[HSE06] Mn2PdGe (P4/mmm): average volume per atom = 15.7 Å³ per atom